Ru2MoTi (space group P4/mmm, tetragonal) by PET-OMAD-S (machine-learned potential) (remark: without LO-TO splitting) -> highest Γ-point phonon frequency 301 cm-1
InSc2N3 (space group Immm, orthorhombic), [100], [010] shear strain component = +6.75% by LDA -> strain energy Es 25.00 meV atom⁻¹, shear stress component 10.50 GPa
ordered CuIn0.5Ga0.5Te2 (space group I-4, tetragonal) by SevenNet-l3i5 (machine-learned potential) -> atomic volume 30 Å³ per atom
diphosphorus pentasulfide (space group Fdd2, orthorhombic) by BLYP -> computed band gap 1.5 eV
SnHfCa2O6 (space group P4/mmm, tetragonal) by PBE (remark: doubtful) -> hole effective mass (harmonic mean over directions) 1.408 m0
ordered Ga0.5Al0.5Sb (space group P3m1, trigonal) by PW91 -> atomic volume 30 Å³ per atom
Be4TeO7 (space group F-43m, cubic), biaxially strained by -1.5% in the (111) plane, cell otherwise fixed by PBEsol -> hole effective mass (harmonic mean over directions) 1.417 m0, strain energy Es 6.797 meV atom⁻¹, average in-plane stress (tensile positive) -7.681 GPa
TaSi3C4 (space group P3m1, trigonal) by GFN1-xTB (tight binding) -> density of electronic states g(E) within roughly 0.2 eV on either side of the Fermi level 0.457 states/eV per atom, VRH shear modulus G 78.83 GPa, modulus of elasticity (Hill average) 206.2 GPa, elastic tensor component C11 310.0 GPa, elastic tensor component C12 125.2 GPa, elastic tensor component C13 92.64 GPa
NbIr2RuO8 (space group Cmm2, orthorhombic), (001) plane strained biaxially by -1% by SevenNet-l3i5 (machine-learned potential) -> strain energy Es 1.778 meV atom⁻¹, average in-plane stress (tensile positive) -2.599 GPa
IrSbFe2O6 (space group Cmc2_1, orthorhombic) by r²SCAN -> maximum atom-resolved spin moment 3.770 μ_B
LuLaS3 (space group P2_1/m, monoclinic) by PBE (remark: without LO-TO splitting) -> highest Γ-point phonon frequency 328 cm-1
NiRu (space group P4/mmm, tetragonal), [001], [100] shear strain component = +3% by PET-OMAD-S (machine-learned potential) -> strain energy Es 5.916 meV atom⁻¹, shear stress component 5.292 GPa
TiSnBa2O6 (space group P4/mmm, tetragonal), uniaxial strain ∥ [100]: +3% by rigid-ion Morse (force field) -> strain energy Es 6.083 meV atom⁻¹, uniaxial stress (tension positive) 4.687 GPa
L12 FePt3 (space group Pm-3m) by r²SCAN (remark: not the ground state; without LO-TO splitting) -> highest Γ-point phonon frequency 187 cm-1
copper indium oxide (space group P4mm, tetragonal), under an applied pressure of 6 GPa by PBEsol (remark: doubtful) -> cell length c 2.958 Å, density 7.775 g/cm^3, volume change -6.827 %
Sn4CuAu3 (space group P2/m, monoclinic) by PW91 -> computed band gap 0.0 eV